Task: estimate the r2SCAN+rVV10 result for Mo5Ru3Ni2 [Cm] (at 5 GPa).
Answer: cell volume per atom 13.6 Å³/atom